First-principles data

unsupported 6-cation-layer HfO$_{2}$ (100) slab cleaved from the centrosymmetric orthorhombic Pbcn phase, indexing cell 4.9 Å × 5.7 Å × 5.2 Å, H$_{2}$O uptake of 2 per 30 Å² per side
functional: PBEsol on r2SCAN+rVV10 geometries
remark: not checked against measurements; sensitive to the arrangement of H
absolute difference in E$_{vac}$ between the top and bottom surfaces: 0.00 eV

a free-standing (100) film of 6 cation layers cut from monoclinic (P21/c) Hf0.5Zr0.5O2, Hf and Zr in alternate planes, with 1 NH3 taken up on each face per 27 Å² cell
functional: PBEsol on r2SCAN+rVV10 geometries
remark: not checked against measurements; sensitive to the arrangement of H
absolute difference in E$_{vac}$ between the top and bottom surfaces: 0.00 eV

freestanding (0001)-oriented α-Al$_{2}$O$_{3}$ (corundum structure, R$\bar{3}$c) film 8 cation layers thick, indexing cell 4.8 Å × 4.8 Å × 13.0 Å, H$_{2}$O uptake of 3 per 20 Å² per side
functional: LDA on r2SCAN+rVV10 geometries
remark: not checked against measurements; sensitive to the arrangement of H
absolute difference in E$_{vac}$ between the top and bottom surfaces: 0.01 eV

vacuum-separated ZrO$_{2}$ (100) slab containing 6 cation layers and constructed from the monoclinic structure (space group P21/c), 4 H$_{2}$O adsorbed on each surface per 28 Å² cell
functional: HSE06 on r2SCAN+rVV10 geometries
remark: not checked against measurements; some molecules are loosely bound and turn easily; sensitive to the arrangement of H
absolute difference in E$_{vac}$ between the top and bottom surfaces: 0.09 eV
IE shift vs. bare film (from bulk E$_{v}$, avg. of both faces): 0.02 eV